Simulation summary

| Compound | Symmetry | System | Method | Remark | Result |
|---|---|---|---|---|---|
| H_ad–Mn_W complex, free-standing 2H-phase WS₂ single layer | - | - | dielectric-dependent range-separated hybrid r²SCAN | - | ground-state charge for electron chemical potential at midgap 0.00 e; upper limit of the stable charge-state range 1 e; smallest stable q (signed) -1 e |
| HN(CH3)2 adsorbed on N-terminated ε-TaN(10-11) | - | - | optB88-vdW//rev-vdW-DF2 | the same calculation in rev-vdW-DF2 missed its lab check | adsorption energy ΔE_ads (exothermic negative) -2.00 eV; formation energy referenced to gas-phase CH₄, NH₃ and H₂ -0.13 eV |
| monoclinic HfO₂ | - | tantalum substitutional on hafnium (Ta(Hf)), total spin moment of 0 μB in the +1 charge state and 1 μB in the 0 charge state | DFT-r2SCAN | - | generalized coordinate change ΔQ, charge states +1/0 1.39 amu^½ Å; ΔR_max between charge states +1 and 0 0.10 Å |
| gas-phase reaction NH3 + cyclo[NHSiH2NHSiH2] → NH2SiH2NHSiH2NH2 | - | second reactant: a molecular model of a silazane ring of two Si; surface modeled: silicon nitride | transition-state theory with Eckart tunneling on r²SCAN-D4//ωB97X-D3(BJ) | not checked against measurements; a structure keeps a stray imaginary mode | base-10 logarithm of the limiting high-pressure rate constant k_∞ in cm³ molecule⁻¹ s⁻¹ at 100 °C -20.4; base-10 logarithm of the limiting high-pressure rate constant k_∞ in cm³ molecule⁻¹ s⁻¹ at 200 °C -19.0; base-10 logarithm of the limiting high-pressure rate constant k_∞ in cm³ molecule⁻¹ s⁻¹ at 300 °C -18.0; base-10 logarithm of the limiting high-pressure rate constant k_∞ in cm³ molecule⁻¹ s⁻¹ at 400 °C -17.2 |
| Ti(CH₃CH(CH₂)CH₃)I3* dissociation to TiI₃* and CH₃CH(CH₂)CH₃* on Al-terminated Al₃Ti(110) | - | - | optB88-vdW//rev-vdW-DF2 | this method puts whole depositions too far uphill | reaction energy E_rxn, non-interacting separate adsorbates -0.06 eV |
| Y₃Pd₂Si₃ | Cmcm | lattice parameters a < b < c | DFT-r2SCAN | - | length of lattice vector a 4.255 Å; cell parameter along the b axis 10.408 Å; cell length c 14.184 Å |
| anatase TiO₂ co-doped with 2 V on Ti and 2 N on O sites per 8 formula units | - | minimum-energy configuration among those examined, symmetry P21, at zero applied stress | r²SCAN+rVV10 | not checked against measurements | smallest of the lattice parameters a, b and c 3.794 Å; median cell edge length 3.794 Å; length of the longest unit-cell vector 9.343 Å; V/Z 33.63 Å³; maximum atomic offset with respect to the ideal structure 0.31 Å |
| alpha-quartz SiO₂ | P3₂21 | complex formed by a sulfur substitutional on oxygen and a boron substitutional on silicon (S(O)–B(Si)), charge 0, C1 symmetry, local vibrational mode: the 2nd highest of 4 | DFT-r2SCAN | its lab check passed, but had no case like this | harm. freq. 1303 1/cm; mode wavenumber in the harmonic approximation (defect B as B-10 rather than B-11) 1334 1/cm; ω_harm (¹⁶O→¹⁸O, one O at 1.38 Å from defect B) 1287 1/cm |
| the reaction Ta(C2H5)Br4* → Ta(C2H4)Br4* + H* on Al-terminated Al3Ta(110) | - | - | r²SCAN+rVV10//rev-vdW-DF2 | this method puts whole depositions too far uphill | reaction energy E_rxn, non-interacting separate adsorbates 0.49 eV |
| gas-phase dissociation BH2(OtBu) → BH2 + OtBu | - | - | ωB97M-V//ωB97X-D3(BJ) | not checked against measurements | bond dissociation energy (BDE) at 0 K 6.06 eV |
| Re₃N | P6̄m2 | - | RPBE | not checked against measurements | a-axis ρ₀λ figure of merit in the constant-mean-free-path approximation 10.6 ×10⁻¹⁶ Ω m²; ρλ along the c axis at constant λ 6.27 ×10⁻¹⁶ Ω m²; product of bulk resistivity and electron mean free path, averaged over current directions, with constant mean free path 8.62 ×10⁻¹⁶ Ω m² |
| gas-phase abstraction Ru(dmbd)(CO)3 + NH2 → Ru(CH3C(CH2)C(CH2)CH2)(CO)3 + NH3 | - | dmbd: 2,3-dimethylbutadiene | r²SCAN-D4//ωB97X-D3(BJ) | the same calculation in ωB97M-V missed its lab check on activation energies | enthalpy of activation at 298 K (doublet pathway, from separated reactants) 2.2 kJ/mol |
| gas-phase dissociation Ga(CH2tBu)Cl2⁺ → GaCl2⁺ + CH2tBu | - | - | ωB97M-V//ωB97X-D3(BJ) | not checked against measurements | fragmentation energy at 0 K 1.81 eV |
| an N vacancy near the interface of SiO2 on GaN(1-100) | - | 3.3 Å into the GaN from interface 1, total charge +2, reaction: H in the N vacancy → the vacancy + H on a nearby anion | r²SCAN + transition-state theory with a kT/h prefactor | one path at one site in one model; not checked against measurements | log₁₀ of the forward reaction rate (s⁻¹) including zero-point energy at 125 °C -11.8; log₁₀ of the forward reaction rate (s⁻¹) including zero-point energy at 400 °C -1.5; base-10 logarithm of the reverse rate constant (s⁻¹) including zero-point energy at 125 °C 1.2; base-10 logarithm of the reverse rate constant (s⁻¹) including zero-point energy at 400 °C 6.2 |
| isolated W adatom on Cu(111) | - | - | transition-state theory on RPBE with r²SCAN+rVV10's prefactor | the same calculation in r2SCAN+rVV10 missed its lab check on barriers; only a scale, as the barrier is under 3 kT | rate constant k_hop(25 °C) per path, easiest direction 7.1e+11 s⁻¹; rate constant k_hop(100 °C) per path, easiest direction 7.8e+11 s⁻¹; rate constant k_hop(250 °C) per path, easiest direction 8.8e+11 s⁻¹; rate constant k_hop(400 °C) per path, easiest direction 9.4e+11 s⁻¹ |
| O-deficient Si-doped monoclinic HfO₂ (P21/c), 6.25% of cations replaced by Si and 3.12% of O sites vacant without charge compensation | - | cell and ions relaxed to zero stress, single Hf₃₀Si₂O₆₂ SQS cell | HSE06 on r²SCAN+rVV10 geometries | not checked against measurements | E_HOMO − E_HOMO(polar Pca2_1 phase), anion-aligned -1.18 eV; lowest unoccupied level relative to that of the polar Pca21 phase, aligned at the anions -0.33 eV |
| electron-impact fragmentation of TeI₄ gas into the cation TeI₃⁺ and the atomic anion I⁻ | - | - | B2GP-PLYP-D3(BJ)//ωB97X-D3(BJ) | not checked against measurements | E_th (thermochemical, 0 K) 5.47 eV |
| gas-phase dissociative ionization e⁻ + AlH2(tBu) → AlH(tBu)⁺ + H + 2 e⁻ | - | - | PBE0-D3(BJ)//ωB97X-D3(BJ) | not checked against measurements | E_th (thermochemical, 0 K) 9.79 eV |
| amorphous indium zinc oxide with an atomic In:Zn ratio of 1:1 | - | Zn atom (neighbours O at 1.87, 1.93 and 2.12 Å; nearest metal In at 2.90 Å; 2.32 Å from the defect) at an O vacancy holding one H (charge 0; as H on metal; the missing O was bonded to 2 In and 2 Zn; nearest metals In at 2.0 Å, Zn at 2.1 Å, In at 2.2 Å, Zn at 2.3 Å and Zn at 3.0 Å) | DFT-r2SCAN | not checked against measurements; a learned potential made the glass; it may ionize in a larger cell; the isotropic part lacks core polarization; this form is never the stable one in HSE06 | isotropic HFCC of ⁶⁷Zn 113 MHz; ⁶⁷Zn hyperfine tensor eigenvalue closest to zero 102 MHz; intermediate-magnitude principal value of the ⁶⁷Zn hyperfine tensor 108 MHz; largest-magnitude ⁶⁷Zn A-tensor principal component 128 MHz |
| surface reaction Cp(ads) → CHCHCHCHCH(ads) on Ir(111) | - | - | RPBE//rev-vdW-DF2 | not checked against measurements | reaction energy E_rxn, non-interacting separate adsorbates 0.19 eV |
| InGaZnO₄ in the amorphous phase | - | O atom (bonded to 1 In, 1 Ga and 2 Zn; 3.18 Å from the defect) at an O vacancy (charge +2; the missing O was bonded to 1 Ga and 2 Zn; nearest metals Zn at 2.0 Å, Zn at 2.0 Å, Ga at 2.6 Å, Ga at 2.9 Å and In at 3.7 Å) | DFT-r2SCAN | such values missed their lab check; a learned potential made the glass; includes a lasting rearrangement of the glass | C_Q(¹⁷O) -3.22 MHz; η_Q 0.61 |
| Si(100)-p(2×2) (clean, buckled dimers) | - | N atom (bonded to 2 C and Al, and to Si of the surface; one of 2 alike) of intact adsorbed Al(NMe2)3, adsorbed at a surface density of 0.85 × 10¹⁴ per cm² | r²SCAN ΔSCF on r²SCAN+rVV10 geometries | not checked against measurements | N 1s core-level shift (CLS) with respect to nitrogen bonded to 2 C and one Al in the free tris(dimethylamido)aluminium molecule 1.24 eV; initial-state part of the N 1s shift (relative to N bonded to 2 C and Al in gaseous Al(NMe2)3) 3.33 eV; final-state (screening) part of the N 1s shift (relative to N bonded to 2 C and Al in gaseous Al(NMe2)3) -2.09 eV |
| CH₃CH₂CH₂CH₃* → CH₃CH₂CH₂CH₂* + H* on Al/Rh-terminated RhAl(110) | - | - | RPBE//rev-vdW-DF2 | - | transition-state energy relative to the gas-phase reactant 1.30 eV |
| hydroxylated m-ZrO₂(1̄11) with 4.5 × 10¹⁴ bridging OH/cm² | - | H2 adsorbed on a full inhibitor layer of aniline (bound by aniline + OH* → C6H6N* + H2O; 2.3 per nm²), 1.33 nm² surface unit cell | transition-state theory on HSE06-D3(BJ)//r²SCAN+rVV10 | r2SCAN+rVV10 missed its lab check on layers' densities and losses | log10(k_des/s⁻¹) for molecular desorption at 150 °C 12.8; log10(k_des/s⁻¹) for molecular desorption at 250 °C 12.8; log10(k_des/s⁻¹) for molecular desorption at 350 °C 12.9; log10(k_des/s⁻¹) for molecular desorption at 450 °C 12.9 |
| amorphous indium gallium zinc oxide with an atomic ratio of In:Ga:Zn = 5:1:6 | - | O atom (neighbours Zn at 1.96 Å (which has 4 O), Zn at 2.06 Å (5 O), Zn at 2.10 Å (5 O), In at 2.15 Å (6 O)), defect-free, melt-quenched sample 1, broadened by 1 eV, energy scale aligned to the experimental peak of ZnO | r²SCAN with half a core hole | such values missed their lab check; a learned potential made the glass | oxygen K-edge XAS onset (0.25 Mb cross-section threshold) 531.41 eV; O K-edge XAS centroid (528–548 eV) 538.72 eV; X-ray absorption peak energy E_p (O K edge, 1st of 3 peaks) 533.2 eV; position of the 2nd of 3 oxygen K-edge absorption peaks 539.4 eV; energy position of peak 3 of 3 in the O K-edge absorption spectrum 545.8 eV |
| solid Hf(C15H27NSi)(C5H5)(Me) (C15H27NSi has SMILES Cc1c(C)c(C)[c-]([Si](C)(C)[N-]C(C)(C)C)c1C) | - | molecular crystal, space group Pna21, 4 formula units per primitive cell, hypothetical packing copied from the Zr analogue, an ordered model of a disordered crystal | PBE0-D4//rev-vdW-DF2 | the same calculation in rev-vdW-DF2 missed its lab check on differences between like compounds | static sublimation energy without vibrational contributions 102.8 kJ/mol; molar enthalpy of sublimation at T = 298 K, taken as the electronic sublimation energy minus 2RT 97.8 kJ/mol; D4 dispersion contribution to the static sublimation energy 119.3 kJ/mol |
| CH₂CH* → C₂H₂* + H* on W(110) | - | - | optB88-vdW//rev-vdW-DF2 | not checked against measurements | reaction energy E_rxn, non-interacting separate adsorbates -1.26 eV |
| TiN | Fm3̄m | unsupported 0.64-nm-thick nanosheet with (100) faces, made, 3 atomic layers thick, top surface covered by an ordered fluorine overlayer at 5.6 atoms nm⁻² | DFT-r2SCAN | - | adsorption height of F relative to the highest film atom 1.79 Å; d_min(F_ads–Ti) 1.79 Å |
| β-Si₃N₄(0001) slab capped with 6.0 NH₂/nm² and 6.0 NH/nm² | - | etch step (*N)2(*NH)SiF + H2O(g) → (*N)2SiF(OH)···*NH2 (H2O adding across the Si-N back bond (to *NH); biaxially strained by +2%), 1.56 nm² supercell | HSE06-D3(BJ)//r²SCAN+rVV10 with a ωB97M-V cluster correction | not checked against measurements | adsorption energy ΔE_ads of the unreacted species (more negative = more strongly bound) -0.41 eV; reaction energy from separated reactants to product 0.59 eV |
| aqueous [Co(C2H5O7P2)(H2O)4]⁻ | - | octahedral, quartet, ligand bound by 2 phosphoryl O, protonated at alcohol O and phosphoryl O; ligand, in any protonation state: 1-hydroxyethane-1,1-diphosphonate | B3LYP-D4/C-PCM with no outer waters | - | shortest bond length from Co to the ligand's phosphoryl O 2.047 Å; longest bond length from Co to the ligand's phosphoryl O 2.104 Å; minimum Co–O(H2O) bond distance 2.151 Å; longest Co–OH2 bond length 2.169 Å |
| gaseous SiF2(NMe2)⁺ | - | singlet, cation of: (dimethylamido)difluorosilicon | ωB97X-D3(BJ) | - | zero-point energy E_ZP 2.475 eV |
| aqueous germanium–germanium bond oxidation in the GeH(GeH₃)₂–GeH₃ cluster model of Ge with peracetic acid as the oxidant | - | single-step oxidation in 1 M etchant, 3 extra water molecules treated explicitly | ωB97M-V/SMD//B3LYP-D4 | this method missed its lab check; probably too high, as this functional overestimates saddles with a long O-O bond | electronic energy of the transition state relative to the separated reactants (2 Ge-O bonds form, Ge-Ge breaks and O-O breaks) 98.1 kJ/mol |